the transition state for diffusion of H into the Nb(110) surface, 1.6 H atoms/nm², between its most stable site on the surface and that up to 2.15 Å deep; rev-vdW-DF2; height of H above the clean surface's top atoms -1.23 Å; distance from H to the nearest Nb 1.84 Å; Bader charge of H -0.58 e
atomic H on the Ru/Si-terminated CsCl-type RuSi(110) surface, 1.4 H atoms/nm², most stable site; rev-vdW-DF2; height of H above the clean surface's top atoms 1.53 Å; distance from H to the nearest Ru 1.64 Å; Bader charge of H -0.14 e
TS geometry for migration of atomic hydrogen into the CoSi2(111) surface terminated by Si, the most weakly bound atom of an adsorbed layer of 10.1 H atoms/nm² (5 per cell), with the others left on the surface, between its most stable site up to 2.58 Å deep and that 2.58 to 5.16 Å deep; rev-vdW-DF2; height of H above the clean surface's top atoms -3.78 Å; distance from H to the nearest Co 1.59 Å; distance from H to the nearest Si 1.64 Å; distance from H to the nearest other H of the layer 5.03 Å; Bader charge of H -0.60 e
the transition state for diffusion of H into the Si-terminated PtSi(011) surface, axes b < a < c, 1.3 H atoms/nm², between its most stable site on the surface and that up to 2.37 Å deep; rev-vdW-DF2; height of H above the clean surface's top atoms -2.20 Å; distance from H to the nearest Pt 1.74 Å; Bader charge of H -0.02 e
transition state for diffusion of H into the Si-terminated MnP-type RhSi(011) surface, axes b < a < c, 1.3 H atoms/nm², between its most stable site on the surface and that up to 2.15 Å deep; rev-vdW-DF2; height of H above the clean surface's top atoms -1.88 Å; distance from H to the nearest Rh 1.63 Å; distance from H to the nearest Si 1.87 Å; Bader charge of H -0.13 e
transition state for diffusion of H into the stepped Mo(321) surface, the most weakly bound atom of an adsorbed layer of 14.4 H atoms/nm² (8 per cell), with the others left on the surface, between its most stable site on the surface and that up to 2.15 Å deep; rev-vdW-DF2; height of H above the clean surface's top atoms -1.13 Å; distance from H to the nearest Mo 1.79 Å; distance from H to the nearest other H of the layer 2.30 Å; Bader charge of H -0.49 e
interstitial hydrogen just below the Al/Sc-terminated (111) surface of Al3Sc, the most weakly bound atom of an adsorbed layer of 10.3 H atoms/nm² (9 per cell), with the others left on the surface, most stable site up to 2.15 Å deep; rev-vdW-DF2; height of H above the clean surface's top atoms -0.74 Å; distance from H to the nearest Sc 1.87 Å; distance from H to the nearest Al 1.88 Å; distance from H to the nearest H 2.13 Å; distance from H to the nearest other H of the layer 2.13 Å; Bader charge of H -0.93 e
substitutional H impurity at a lattice site 2.2 Å beneath the (111) surface of Rh, H sits at the side of the vacancy, whose formation is included; rev-vdW-DF2; height of H above the clean surface's top atoms -1.00 Å; displacement of H from the lattice site 1.15 Å; distance from H to the nearest Rh 1.81 Å; Bader charge of H -0.04 e; largest displacement of a host atom 0.08 Å
the transition state for diffusion of H into the Cu(111) surface, the most weakly bound atom of an adsorbed layer of 9.9 H atoms/nm² (5 per cell), with the others left on the surface, between its most stable site up to 2.15 Å deep and that 2.15 to 4.3 Å deep; rev-vdW-DF2; height of H above the clean surface's top atoms -2.15 Å; distance from H to the nearest Cu 1.60 Å; distance from H to the nearest other H of the layer 3.45 Å; Bader charge of H -0.23 e
H_Ir in IrAl(110) (Al/Ir-terminated, site depth 2.3 Å), H sits at the side of the vacancy, whose formation is included; rev-vdW-DF2; height of H above the clean surface's top atoms -2.17 Å; displacement of H from the lattice site 1.38 Å; distance from H to the nearest Ir 1.66 Å; Bader charge of H -0.37 e; largest displacement of a host atom 0.13 Å
atomic H adsorbate on the Al-terminated Al3Ti (110) facet, 1.4 H atoms/nm², most stable site; rev-vdW-DF2; height of H above the clean surface's top atoms 0.04 Å; distance from H to the nearest Al 1.84 Å; distance from H to the nearest Ti 1.89 Å; Bader charge of H -0.88 e
transition state of hydrogen in-diffusion at the Al–Rh-terminated RhAl(110) surface, the most weakly bound atom of an adsorbed layer of 10.6 H atoms/nm² (8 per cell), with the others left on the surface, between its most stable site on the surface and that up to 2.15 Å deep; rev-vdW-DF2; height of H above the clean surface's top atoms -0.59 Å; distance from H to the nearest Rh 1.70 Å; distance from H to the nearest Al 1.90 Å; distance from H to the nearest other H of the layer 2.35 Å; Bader charge of H -0.47 e